- monoclinic zirconia, Zr-site Sn (SnZr), charge-neutral: r2SCAN meta-GGA on-site force constant of Sn along the softest direction 18.8 eV/Å², on-site force constant of Sn along the intermediate principal axis 23.6 eV/Å², on-site force constant of Sn along the stiffest direction 24.5 eV/Å²
- zinc-blende indium arsenide (F-43m), As-site Sn (SnAs), charge state -1: DFT (PBEsol) (remark: the host's gap nearly or wholly closes in this functional) on-site IFC of Sn (isotropic) 9.7 eV/Å²
- wurtzite aluminum nitride (P63mc), Al-site Sn (SnAl), charge state +1: HSE06 hybrid DFT on-site force constant of Sn along the softest direction 25.8 eV/Å², on-site force constant of Sn along the intermediate principal axis 29.3 eV/Å², on-site force constant of Sn along the stiffest direction 29.3 eV/Å²
- zinc-blende GaSb (F-43m), Sn on Ga's site, charge +1: HSE06 hybrid DFT on-site IFC of Sn (isotropic) 9.7 eV/Å²
- monoclinic hafnium oxide (P21/c), Hf-site Sn (SnHf), charge-neutral: DFT (PBEsol) on-site force constant of Sn along the softest direction 19.6 eV/Å², on-site force constant of Sn along the intermediate principal axis 22.6 eV/Å², on-site force constant of Sn along the stiffest direction 24.3 eV/Å²
- zinc-blende gallium arsenide, As-site Sn (SnAs), charge state -1: HSE06 hybrid DFT on-site IFC of Sn (isotropic) 12.6 eV/Å²
- cubic gallium phosphide, P-site Sn (SnP), charge state -1: HSE06 hybrid DFT on-site IFC of Sn (isotropic) 13.9 eV/Å²
- MgO (Fm-3m), Sn on Mg's site, neutral: r2SCAN meta-GGA on-site IFC of Sn (isotropic) 13.7 eV/Å²
- alpha-gallium oxide, Ga-site Sn (SnGa), charge state +1: HSE06 hybrid DFT on-site force constant of Sn along the softest direction 27.0 eV/Å², on-site force constant of Sn along the intermediate principal axis 32.2 eV/Å², on-site force constant of Sn along the stiffest direction 32.2 eV/Å²
- diamond cubic silicon (Fd-3m), substitutional Sn atom (SnSi), charge-neutral: DFT (PBEsol) on-site IFC of Sn (isotropic) 12.0 eV/Å²
- zinc-blende boron arsenide, As-site Sn (SnAs), charge state -1: DFT (PBEsol) on-site IFC of Sn (isotropic) 18.2 eV/Å²